DFT results

W2S3Se, sheet, +1.5% biaxial strain in its plane by PET-OMat-S (machine-learned potential) -> strain-induced change in total energy 6.486 meV atom⁻¹, average in-plane stress σ2D (+ tensile, − compressive) 2.258 N/m
ordered Mg0.25Cd0.25Zn0.5O (Cm), +3% strain along [010], no Poisson relaxation by GGA-PBEsol -> strain-induced change in total energy 5.711 meV atom⁻¹, uniaxial stress (+ tensile, − compressive) 4.963 GPa
ordered K0.5Na0.5HS (Pm), biaxially strained by -1.5% in the (001) plane, cell otherwise fixed by PET-OMat-S (machine-learned potential) -> strain-induced change in total energy 0.567 meV atom⁻¹, mean in-plane stress σ∥ (positive = tensile) -0.316 GPa
Li5AgO2S (P4/mmm), +1.5% strain along [100], no Poisson relaxation by optB88-vdW -> strain-induced change in total energy 0.898 meV atom⁻¹, uniaxial stress (+ tensile, − compressive) 1.404 GPa
Ca2CuFeO4 (P4/mmm), +1.2% biaxial strain in the (001) plane by rigid-ion Morse (force field) (remark: doubtful: it relaxed to a cell whose proportions differ from the given one's by over 8%) -> strain-induced change in total energy 5.030 meV atom⁻¹, mean in-plane stress σ∥ (positive = tensile) 5.815 GPa
KLaTi2O6 (P4/mmm), (001) biaxial strain, ε = -2% by LDA -> strain-induced change in total energy 12.76 meV atom⁻¹, mean in-plane stress σ∥ (positive = tensile) -8.878 GPa
BaSrZr2O6 (Amm2), +1% biaxial strain in the (001) plane by rigid-ion Morse (force field) (remark: doubtful) -> strain-induced change in total energy 2.995 meV atom⁻¹, mean in-plane stress σ∥ (positive = tensile) 3.237 GPa
MnFe3Co2Ni2 (Fmmm), (001) biaxial strain, ε = +1% by PET-OMat-S (machine-learned potential) -> strain-induced change in total energy 1.938 meV atom⁻¹, mean in-plane stress σ∥ (positive = tensile) 2.671 GPa
CuInW2O8 (P2), +2% strain along [001], no Poisson relaxation by GGA-PBEsol -> strain-induced change in total energy 2.780 meV atom⁻¹
ordered Mg0.5Zn0.5O (I-42d), (100) biaxial strain, ε = +1% by MACE-MPA-0 (machine-learned potential) -> strain-induced change in total energy 0.781 meV atom⁻¹, mean in-plane stress σ∥ (positive = tensile) 0.995 GPa
ScBi2FeO6 (R3), (0001) biaxial strain, ε = +1% by PET-OMat-S (machine-learned potential) -> strain-induced change in total energy 2.322 meV atom⁻¹, mean in-plane stress σ∥ (positive = tensile) 2.682 GPa
PbSnSTe (Pmm2), biaxially strained by +3% in the (001) plane, cell otherwise fixed by r²SCAN -> strain-induced change in total energy 16.17 meV atom⁻¹, mean in-plane stress σ∥ (positive = tensile) 2.595 GPa
vacancy-ordered double perovskite rubidium hexabromostannate(IV), biaxially strained by +1% in the (110) plane, cell otherwise fixed by GGA-PBE -> strain-induced change in total energy 0.360 meV atom⁻¹, mean in-plane stress σ∥ (positive = tensile) 0.204 GPa
WMo2N3 (P63/mmc), (0001) biaxial strain, ε = -2.4% by PET-OMat-S (machine-learned potential) -> strain-induced change in total energy 25.40 meV atom⁻¹, mean in-plane stress σ∥ (positive = tensile) -17.50 GPa
ordered ZnSn0.5Ge0.5O3 (R3), (0001) biaxial strain, ε = +1% by SevenNet-0 (machine-learned potential) -> strain-induced change in total energy 2.375 meV atom⁻¹, mean in-plane stress σ∥ (positive = tensile) 3.474 GPa
Zn3Si2GeN6 (P31m), +1.6% strain along [11-20], no Poisson relaxation by GGA-PBE -> strain-induced change in total energy 2.223 meV atom⁻¹, uniaxial stress (+ tensile, − compressive) 4.202 GPa
BiSbSeTe2 (Cm), (001) biaxial strain, ε = -1% by PBE+D3(BJ) -> strain-induced change in total energy 1.132 meV atom⁻¹, mean in-plane stress σ∥ (positive = tensile) -0.590 GPa
beta-trigermanium tetranitride, (0001) biaxial strain, ε = -0.5% by PET-OMAD-S (machine-learned potential) -> strain-induced change in total energy 0.778 meV atom⁻¹, mean in-plane stress σ∥ (positive = tensile) -2.026 GPa
ordered Sn0.5Ge0.25Si0.25 (R3m), (0001) biaxial strain, ε = +1.2% by GGA-PBE -> strain-induced change in total energy 2.822 meV atom⁻¹, mean in-plane stress σ∥ (positive = tensile) 1.249 GPa
LiLaPbP2 (Pmmm), (001) biaxial strain, ε = -2.25% by GGA-PBE (remark: doubtful) -> strain-induced change in total energy 10.74 meV atom⁻¹
Rb4GaVF12 (P-3m1), uniaxial strain ∥ [0001]: -1.5% by PET-MAD-S 1.6 (machine-learned potential) -> strain-induced change in total energy 0.273 meV atom⁻¹, uniaxial stress (+ tensile, − compressive) -0.320 GPa
Co2NiAg (P3m1), uniaxial strain ∥ [0001]: -1% by PET-OMat-S (machine-learned potential) -> strain-induced change in total energy 0.893 meV atom⁻¹, uniaxial stress (+ tensile, − compressive) -2.252 GPa
ordered Sn0.125Si0.875 (P-43m), (001) biaxial strain, ε = -1% by MACE-MPA-0 (machine-learned potential) -> strain-induced change in total energy 1.684 meV atom⁻¹, mean in-plane stress σ∥ (positive = tensile) -1.209 GPa
ordered W0.5Mo0.5S2 (P-6m2), (0001) biaxial strain, ε = +1.5% by PET-OMAD-S+D3(BJ) (machine-learned potential) -> strain-induced change in total energy 6.999 meV atom⁻¹, mean in-plane stress σ∥ (positive = tensile) 4.434 GPa
aluminum trichloride (C2/m), (001) biaxial strain, ε = -1.2% by PET-MAD-S 1.6+D3(BJ) (machine-learned potential) -> strain-induced change in total energy 2.185 meV atom⁻¹, mean in-plane stress σ∥ (positive = tensile) -1.356 GPa
PbMg2SeTe2 (Imm2), +2% uniaxial strain along [010] by SevenNet-l3i5 (machine-learned potential) -> strain-induced change in total energy 1.007 meV atom⁻¹, uniaxial stress (+ tensile, − compressive) 0.434 GPa
Fe2Ni2N (P4/mmm), -1.2% biaxial strain in the (001) plane by MACE-MPA-0 (machine-learned potential) -> strain-induced change in total energy 2.137 meV atom⁻¹, mean in-plane stress σ∥ (positive = tensile) -2.814 GPa
ordered Cd0.5Zn0.5S0.75Se0.25 (P3m1), uniaxial strain ∥ [1-100]: +1.2% by PET-OMat-S (machine-learned potential) -> strain-induced change in total energy 0.643 meV atom⁻¹, uniaxial stress (+ tensile, − compressive) 0.694 GPa
ordered ZnS0.75Se0.25 (P3m1), +2% strain along [0001], no Poisson relaxation by Stillinger-Weber (force field) -> strain-induced change in total energy 3.069 meV atom⁻¹, uniaxial stress (+ tensile, − compressive) 2.306 GPa
titanium orthosilicate (Cmmm), (010) biaxial strain, ε = +1% by rigid-ion Morse (force field) -> strain-induced change in total energy 3.732 meV atom⁻¹, mean in-plane stress σ∥ (positive = tensile) 6.262 GPa
potassium hexafluorotitanate(IV) (P-3m1), sheared by +3% between the [11-20] and [1-100] axes by GGA-PBE -> strain-induced change in total energy 0.710 meV atom⁻¹, shear component of the stress tensor 0.494 GPa
wurtzite cuprous iodide, uniaxial strain ∥ [0001]: -0.8% by WC -> strain-induced change in total energy 0.363 meV atom⁻¹, uniaxial stress (+ tensile, − compressive) -0.520 GPa